When tetragonal ordered AlP0.25As0.5Sb0.25 in P-42m is calculated with PET-OMAD-S (machine-learned potential), the compression modulus is 66 GPa.
When orthorhombic TaWMo4 in Cmmm ((010) in-plane biaxial strain of -2%) is calculated with HSE06 hybrid DFT, the DOS within ~0.2 eV of EF is 0.380 states/eV per atom, the E_strain is 24.80 meV atom⁻¹ and the ⟨σ∥⟩ (tension positive) is -12.70 GPa.
We ran r2SCAN meta-GGA on orthorhombic ordered Hf1.5Ti0.5Sn in Fmm2 (same cell size and shape as Hf3TiGe2) and found that its softest optical mode frequency at q = 0 (negative if unstable) is 53.41 1/cm.
When rhombohedral HgHfN2 in R-3m is calculated with SOGGA, the formation enthalpy is -0.76 eV atom⁻¹.
When BN in P-6m2 (+0.5% uniaxial strain along [0001]) is calculated with r2SCAN+rVV10, the length of lattice vector a is 2.500 angstrom, the mass density is 2.328 g/cm³, the average nearest-neighbor distance ⟨dNN⟩ is 1.444 angstrom, the shortest B–neighbor distance in the first coordination shell is 1.444 angstrom, the maximum first-shell B–neighbour separation r_max is 1.444 angstrom and the average Poisson strain is 0.000 %. As measured, unstrained BN (cubic, F-43m) has a density of 3.48 g/cm³ (theoretical full density). As measured, unstrained BN (α, hexagonal, P-6m2) has a = 2.504, c = 6.661 Å.
We ran r2SCAN+D3(BJ)-ATM on Mg3CdO4 in Cmmm and found that its total (electronic + ionic) dielectric constant is 13.1.
We ran HSE06+D3 on ZrTeS4 in P2/m (+5.4% shear strain between [100] and [010]) and found that its average nearest-neighbor distance ⟨dNN⟩ is 2.575 angstrom, its shortest Zr–neighbor distance in the first coordination shell is 2.566 angstrom and its maximum first-shell Zr–neighbour separation r_max is 2.573 angstrom.
We ran DFT (PBEsol) on orthorhombic magnesium orthostannate in Imma and found that its mean atomic volume is 11.5 A^3/atom.
When cubic MgLiCuZn in F-43m is calculated with r2SCAN meta-GGA, the DOS within ~0.2 eV of EF is 0.290 states/eV per atom and the mean magnitude of the group velocity on the Fermi surface is 11.40 10⁵ m/s.
When tetragonal ZrTi2InB in P4/mmm is calculated with HISS, the calculated Eg is 0.00 eV.
When tetragonal TiIrPt2 in P4/mmm is calculated with r2SCAN+SOC, the DOS within ~0.2 eV of EF is 0.570 states/eV per atom.
When hexagonal LiSrP in P-6m2 (+2.4% biaxial strain in (11-20), no Poisson relaxation) is calculated with r2SCAN meta-GGA, the E_strain is 8.775 meV atom⁻¹ and the ⟨σ∥⟩ (tension positive) is 2.449 GPa.
We ran DFT (PBEsol) on monoclinic ordered PbS0.8Te0.2 in C2/m (remark: doubtful: the gap is so narrow that the bands may be inverted) and found that its hole effective mass (harmonic mean over directions) is 0.107 m_e.
When tetragonal Ag4SnSb in P4/mmm ((110) in-plane biaxial strain of +1%) is calculated with PET-MAD-S 1.6 (machine-learned potential) (remark: without LO-TO splitting), the highest-frequency Γ mode without LO–TO splitting is 141 1/cm.
We ran DFT (PBEsol) on tetragonal InAl2P3 in I-4m2 (+3% [001] uniaxial strain) and found that its softest optical mode frequency at q = 0 (negative if unstable) is 85.67 1/cm, its lattice thermal conductivity (κxx + κyy + κzz)/3 at 300 K is 28.58 W/(m·K), its 300 K lattice thermal conductivity (LTC) transverse to the c axis is 33.12 W/(m·K) and its mean κ_lat of the monoisotopic crystal at T = 300 K is 28.64 W/(m·K).
When Nb3Rh in Pm-3n is calculated with DFT (PBEsol), the compression modulus is 220 GPa.
We ran r2SCAN meta-GGA on monoclinic PdPtAgS3 in C2/m and found that its formation enthalpy is -0.40 eV atom⁻¹.
We ran N12 on monoclinic ordered Sr0.5Ca0.5ScNO in Pm and found that its formation enthalpy is -2.00 eV atom⁻¹.
When tetragonal K2H2S in I4/mmm is calculated with DFT (PBEsol), the softest optical mode frequency at q = 0 (negative if unstable) is -120.8 1/cm, the mean electronic dielectric constant ε∞ is 3.392, the long-wavelength index of refraction (isotropic average) is 1.842 and the birefringence Δn (ne − no) is 0.164.
When monoclinic Cd4MgBeS2Se4 in Cm is calculated with PET-OMat-S (machine-learned potential), the Hill-averaged shear modulus GH is 18.18 GPa, the Young's modulus (Voigt–Reuss–Hill average) is 48.63 GPa, the highest Γ-point phonon frequency of the simulation cell is 517.4 1/cm, the mixing enthalpy with respect to P3m1 Cd2BeSSe2 and P3m1 Cd2MgSSe2 is -1.407 meV atom⁻¹, the Voigt-Reuss-Hill Poisson ratio ν_VRH is 0.337 and the speed of sound (longitudinal, polycrystalline) is 4.002 km s⁻¹.
We ran HSE06+D3 on orthorhombic chlorotrifluoromethane in Cmc21 (under an applied pressure of 2 GPa) (remark: without LO-TO splitting) and found that its highest-frequency Γ mode without LO–TO splitting is 1210 1/cm.
When In4N3Sb in Pmm2 is calculated with PET-OMAD-S (machine-learned potential), the formation enthalpy is 0.15 eV atom⁻¹.
We ran r2SCAN meta-GGA on hexagonal La3RhAl3Ge2 in P-62m and found that its mass density is 6.097 g/cm³, its average nearest-neighbor distance ⟨dNN⟩ is 2.859 angstrom, its length of lattice vector a is 7.299 angstrom, its cell length c is 4.402 angstrom and its mean distance d_avg of the 9 nearest atoms from the Rh site is 2.809 angstrom.
We ran HSE06 hybrid DFT on orthorhombic BaTiRhP2 in F222 and found that its calculated Eg is 0.00 eV.
When rhombohedral Zr2BiSb in R3m (-2.25% [0001] uniaxial strain) is calculated with AM05, the DOS within ~0.2 eV of EF is 0.304 states/eV per atom and the mean magnitude of the group velocity on the Fermi surface is 2.935 10⁵ m/s.
When orthorhombic LaHfC in Pmmn is calculated with PET-OMat-S (machine-learned potential), the mean atomic volume is 21.5 A^3/atom.
When trigonal Ti6O in P-31m (+2.4% [0001] uniaxial strain) is calculated with GFN1-xTB (tight binding), the softest optical mode frequency at q = 0 (negative if unstable) is 152.2 1/cm.
When triclinic AgPbAsO4 in P-1 is calculated with DD-RSH-CAM, the calculated minimum direct band gap is 4.793 eV.
We ran DFT (PBEsol) on chalcopyrite magnesium silicon nitride in I-42d (under uniaxial strain of +4.5% in the [110] direction, other dimensions fixed) and found that its E_strain is 19.68 meV atom⁻¹ and its tension-positive uniaxial stress is 12.98 GPa.
When rhombohedral Sc2YGaN4 in R3m is calculated with r2SCAN meta-GGA (remark: without LO-TO splitting), the highest-frequency Γ mode without LO–TO splitting is 649 1/cm.
When monoclinic CaMgTl2I6 in Pm is calculated with rVV10, the hole effective mass (harmonic mean over directions) is 0.636 m_e, the Hill-averaged shear modulus GH is 6.40 GPa, the Young's modulus (Voigt–Reuss–Hill average) is 17.20 GPa, the highest Γ-point phonon frequency of the simulation cell is 204.7 1/cm, the mixing enthalpy with respect to P21/m CaTlI3 and P21/m MgTlI3 is 4.676 meV atom⁻¹ and the Voigt-Reuss-Hill Poisson ratio ν_VRH is 0.344.
When monoclinic CaTlInBrCl3 in Cm is calculated with optPBE-vdW, the hole effective mass (harmonic mean over directions) is 1.729 m_e and the mixing enthalpy with respect to Cm CaTlInBr4 and Cm CaTlInCl4 is 8.169 meV atom⁻¹.